Calculated properties

Formula; Case; Method; Remark; Shortest distance from the molecule's C to the surface's W [Å]; Height of the precursor's Mo above the undisturbed layer's top heavy atom [Å]; Net Bader charge of the adsorbed molecule [e]
bare W(110); "Mo(CO)6 adsorbed on a full inhibitor layer of 3-hexyne (bound by hexyne → C6H9* + ½ H2; 3.4 per nm²), less one molecule per cell,, 1.48 nm² cell"; r2SCAN+rVV10; the adsorbed molecule has taken so much charge that it has all but reacted; 2.02; -1.6; -3.73